Cs₄Tl₄Te₄SeS [P-1]
functional: optB88-vdW
remark: doubtful: it includes the strain energy of another functional's geometry
energy of mixing ΔE_mix (reference states: Cs₂Tl₂Te₂S and Cs₂Tl₂Te₂Se, both in space group C2/m): 0.714 meV/atom